With DFT-PBEsol, we obtain for a manganese diselenide(001) slab in #205 (11.6 Å thick layer) (remark: not the ground state) a net magnetic moment of 0.67 μB per atom.
With DFT-PBE, we obtain for MoNbS$_{8}$Ta$_{2}$ in #47 a net magnetic moment of 0.06 μB per atom.
With DFT (r2SCAN), we obtain for a film with its surfaces parallel to the (111) planes of gold (roughly 7 Å in thickness, outermost Au sites occupied by Ni) a net magnetic moment of 0.56 μB per atom.
With DFT (r2SCAN), we obtain for CoNiPt$_{2}$ in #47 a net magnetic moment of 0.94 μB per atom.
Calculations on the (111) surface of L12 FePd3 in Pm-3m (8.8 Å film) with DFT-PBE yield a net magnetic moment of 1.05 μB per atom.
Calculations on a CoFe$_{3}$(010) slab in #65 (6.0 Å thick layer) with DFT-PBE yield a net magnetic moment of 2.43 μB per atom.
Calculations on a EuGdO$_{2}$(11-20) slab in #160 (5.7 Å thick layer) with DFT-PBE yield a net magnetic moment of 3.58 μB per atom.
With revPBE, we obtain for YCo5 in P6/mmm a net magnetic moment of 1.16 μB per atom. In experiments on it, the saturation moment per atom is 1.37 μB (CaCu5 type, 1.4 K).